At the HSE06 ΔSCF on r2SCAN geometries level, Ca on Y's site next to a vacancy of O in cubic Y2O3 [Ia-3] (charge +1, on the Y site with 6 O at 2.28 Å, atom: Y with 5 O at 2.16 to 2.28 Å, 2.5 Å from the defect) (remark: such values missed their lab check, which had only other elements) shows a core-level Y 3d binding-energy shift (relative to the same site in the perfect crystal) of 0.50 eV and a core-level Y 3d binding-energy shift (relative to the mean over Y's sites in the perfect crystal) of 0.48 eV.

According to r2SCAN with semicore states, an O atom (bonded to 3 Ga and 1 Zn at 1.87 to 2.23 Å) in a-GaZnO (Ga:Zn = 5:1) (defect-free, quenched sample 7) (remark: such values missed their lab check; a learned potential made the glass) has a quadrupole coupling C_Q of ¹⁷O of 3.34 MHz.

At the HSE06-D3(BJ)//r2SCAN+rVV10 level, the reaction OH* + NH3 → NH2* + H2O (surface group's replacement) on (101)-oriented alpha-cristobalite SiO$_2$ with a silanol number of 4.9 OH/nm2 (all single silanols) (1.63 nm² cell) shows a computed gap of the thin slab with its surface states (before the step) of 7.75 eV, a highest occupied level of the slab (before the step, relative to vacuum) of -9.19 eV, a lowest unoccupied level of the slab (before the step, relative to vacuum) of -1.44 eV, a computed gap of the thin slab with its surface states (at the transition state) of 6.42 eV, a computed gap of the thin slab with its surface states (after the step, with any gaseous product gone) of 6.89 eV and a highest occupied level of the slab (after the step, with any gaseous product gone, relative to vacuum) of -8.19 eV.

At the LAK on r2SCAN geometries level, a Ga atom (bonded to 4 O; 3.97 Å from the defect) at interstitial H (charge +1; as a hydroxyl; nearest metals Ga at 2.3 Å, In at 2.6 Å, In at 2.8 Å, Ga at 3.1 Å and In at 3.2 Å) in amorphous multicomponent oxide with In, Ga and Zn cations in a mole ratio of 2:1:1 (remark: such values missed their lab check; a learned potential made the glass; includes a lasting rearrangement of the glass) shows a quadrupole coupling C_Q of ⁷¹Ga of 21.7 MHz.

According to HSE06 ΔSCF on r2SCAN+rVV10 geometries, a surface Mg atom (bonded to 5 O, and to F of the adsorbate; 1.1 Å below the adsorbate-free surface's top heavy atom; Mg-O 1.99 to 2.16 Å, Mg-adsorbate F 1.96 Å) beside reacted WF6 (split into F5OW (with O from the slab, with no bond to the surface) and F (on Mg)) on hydroxylated MgO(111) surface with 13.1 bridging OH groups per nm² (coverage 1.09 per nm²) (remark: its lab check passed, but had no case like this; its calibration, in a metal, may not carry over; other products may be lower) has a core-level Mg 2p3/2 binding energy (from the vacuum level of the adsorbate-free surface, calibrated to one measured line) of 51.98 eV.

According to HSE06 hybrid DFT, the Sc-vacancy pair (Sc$_{\mathrm{Zr}}$–Va$_{\mathrm{O}}$) in monoclinic zirconia [P2$_1$/c, monoclinic] (charge 0, spin 1/2, on the O site with 3 Zr at a mean 2.09 Å, about C1 symmetry, nucleus: Zr with 7 O at 2.06 to 2.27 Å, 3.4 Å from the atom with the most spin) (remark: hardly checked against measurements for such a metal; the orbital term is left out, and may be large; the isotropic part lacks core polarization) has an axial ⁹¹Zr hyperfine coupling b (A∥ = a + 2b) of -0.42 MHz.

At the r2SCAN ΔSCF on HSE06 geometries level, a Si atom (bonded to 2 O at 1.61 to 1.62 Å, 1 S at 2.11 Å and 1 Si at 2.33 Å; bonded to the added S; 1.3 Å into the amorphous SiO2 from the interface) at a Si dangling bond (backed by two O and one Si) with added SH (charge 0; 2.1 Å into the amorphous SiO2 from the interface) in a stack of SiO$_2$/Si(110) interface (remark: atoms' shifts narrowly missed their lab check; one small model of the interface; the frozen core made Si's shifts 12% too large in test molecules) shows a core-level Si 2p binding-energy shift (relative to the same atom without the defect) of 0.32 eV.

At the r2SCAN+rVV10 on rescaled rev-vdW-DF2 geometries level, outward diffusion of B at the Si-terminated NiSi2(111) surface (2.0 B atoms/nm², from its most stable site up to 2.58 Å deep to that on the surface) (remark: not checked against measurements; a host atom moved far off its site; metastable, as a structure with a displaced host atom lies lower; a lower route may have been missed; a lower minimum on the inner side makes the barrier from there higher; the saddle leads to a state with a displaced host atom) shows an overall barrier (without zero-point energy) of 0.44 eV.